{"compound": "Al2GaN4Sc", "space_group": "#156", "system": "+0.75% biaxial strain parallel to (0001)", "method": "DFT (PBEsol)", "lattice strain perpendicular to the (0001) planes [%]": -0.561}
{"compound": "GeSi6", "space_group": "R3m", "system": "-1% biaxial strain in the (0001) plane", "method": "DFT (PBEsol)", "lattice strain perpendicular to the (0001) planes [%]": 0.438}
{"compound": "HfS4W", "space_group": "#187", "system": "+1.6% biaxial strain parallel to (0001)", "method": "rev-vdW-DF2", "lattice strain perpendicular to the (0001) planes [%]": -0.589}
{"compound": "GeO6SnZn2", "space_group": "#146", "system": "+0.8% biaxial strain parallel to (0001)", "method": "DFT (PBEsol)", "lattice strain perpendicular to the (0001) planes [%]": -0.715}
{"compound": "AlGaPSb", "space_group": "#156", "system": "+3% biaxial strain parallel to (0001)", "method": "DFT (PBEsol)", "lattice strain perpendicular to the (0001) planes [%]": -1.217}
{"compound": "2H-aluminium nitride", "system": "-2% biaxial strain parallel to (0001)", "method": "DFT (PBE)", "lattice strain perpendicular to the (0001) planes [%]": 1.051}
{"compound": "Al2GaInO6", "space_group": "#146", "system": "+0.5% biaxial strain parallel to (0001)", "method": "DFT (PBE)", "lattice strain perpendicular to the (0001) planes [%]": -0.312}
{"compound": "2H-tungsten(IV) selenide", "system": "+1.5% biaxial strain parallel to (0001)", "method": "rev-vdW-DF2", "lattice strain perpendicular to the (0001) planes [%]": -0.668}
{"compound": "Ga2STe", "space_group": "#187", "system": "-0.75% biaxial strain parallel to (0001)", "method": "PBE+D3(BJ)", "lattice strain perpendicular to the (0001) planes [%]": 0.466}
{"compound": "V2Te3", "space_group": "R-3", "system": "-2% biaxial strain in the (0001) plane", "method": "DFT (PBE)", "lattice strain perpendicular to the (0001) planes [%]": 1.988}
{"compound": "HgIn", "space_group": "#166", "system": "-0.75% biaxial strain parallel to (0001)", "method": "DFT (PBE)", "lattice strain perpendicular to the (0001) planes [%]": 0.788}
{"compound": "24R-carborundum", "space_group": "#160", "system": "-1% biaxial strain parallel to (0001)", "method": "DFT (PBEsol)", "lattice strain perpendicular to the (0001) planes [%]": 0.216}
{"compound": "hexagonal La2O2S", "space_group": "P-3m1", "system": "-0.75% biaxial strain in the (0001) plane", "method": "DFT (PBE)", "lattice strain perpendicular to the (0001) planes [%]": 0.661}
{"compound": "hexagonal tungsten silicide", "system": "-2.4% biaxial strain parallel to (0001)", "method": "DFT (PBE)", "lattice strain perpendicular to the (0001) planes [%]": 1.781}
{"compound": "CoNiPt2", "space_group": "#156", "system": "-1.5% biaxial strain parallel to (0001)", "method": "DFT (PBEsol)", "lattice strain perpendicular to the (0001) planes [%]": 1.291}
{"compound": "TaWCo3Cu", "space_group": "R3m", "system": "-0.5% biaxial strain in the (0001) plane", "method": "DFT-LDA", "lattice strain perpendicular to the (0001) planes [%]": 0.386}
{"compound": "Mg3ZnO4", "space_group": "R3m", "system": "-1% biaxial strain in the (0001) plane", "method": "DFT (PBE)", "lattice strain perpendicular to the (0001) planes [%]": 0.363}
{"compound": "C5Si4Sn", "space_group": "#156", "system": "+0.75% biaxial strain parallel to (0001)", "method": "DFT (PBEsol)", "lattice strain perpendicular to the (0001) planes [%]": -0.194}
{"compound": "FeS4Ta", "space_group": "#187", "system": "-3% biaxial strain parallel to (0001)", "method": "PBE+D3(BJ)", "lattice strain perpendicular to the (0001) planes [%]": 1.394}
{"compound": "MoTe4W", "space_group": "#187", "system": "-2.25% biaxial strain parallel to (0001)", "method": "rev-vdW-DF2", "lattice strain perpendicular to the (0001) planes [%]": 1.163}
{"compound": "copper aluminum telluride", "space_group": "#156", "system": "-1% biaxial strain parallel to (0001)", "method": "DFT (PBEsol)", "lattice strain perpendicular to the (0001) planes [%]": 0.599}
{"compound": "MgSiN2", "space_group": "R3m", "system": "+3% biaxial strain in the (0001) plane", "method": "DFT (PBE)", "lattice strain perpendicular to the (0001) planes [%]": -0.984}
{"compound": "WC-type molybdenum monophosphide", "system": "-0.5% biaxial strain parallel to (0001)", "method": "DFT (PBEsol)", "lattice strain perpendicular to the (0001) planes [%]": 0.315}
{"compound": "anti-CdCl2-type cesium monoxide", "system": "+1% biaxial strain parallel to (0001)", "method": "DFT (PBEsol)", "lattice strain perpendicular to the (0001) planes [%]": -0.622}
{"compound": "MoN2W", "space_group": "#164", "system": "+3.6% biaxial strain parallel to (0001)", "method": "DFT (PBEsol)", "lattice strain perpendicular to the (0001) planes [%]": -2.179}
{"compound": "1T-titanium(IV) selenide", "space_group": "#164", "system": "+2% biaxial strain parallel to (0001)", "method": "r2SCAN+D3(BJ)", "lattice strain perpendicular to the (0001) planes [%]": -1.594}
{"compound": "hcp Co", "space_group": "P63/mmc", "system": "-1.5% biaxial strain in the (0001) plane", "method": "DFT (PBE)", "lattice strain perpendicular to the (0001) planes [%]": 0.849}
{"compound": "La2In", "space_group": "P63/mmc", "system": "+3% biaxial strain in the (0001) plane", "method": "r2SCAN meta-GGA", "lattice strain perpendicular to the (0001) planes [%]": -1.715}
{"compound": "Al3CoCu3", "space_group": "#160", "system": "+1.2% biaxial strain parallel to (0001)", "method": "DFT (PBEsol)", "lattice strain perpendicular to the (0001) planes [%]": -0.657}
{"compound": "HfNb3WC5", "space_group": "R3m", "system": "+1% biaxial strain in the (0001) plane", "method": "DFT (PBEsol)", "lattice strain perpendicular to the (0001) planes [%]": -0.683}
{"compound": "1T-PtSe2", "space_group": "P-3m1", "system": "-0.75% biaxial strain in the (0001) plane", "method": "PBE+D3(BJ)", "lattice strain perpendicular to the (0001) planes [%]": 1.088}
{"compound": "tricopper germanide", "space_group": "#187", "system": "-1.5% biaxial strain parallel to (0001)", "method": "DFT (PBEsol)", "lattice strain perpendicular to the (0001) planes [%]": 1.177}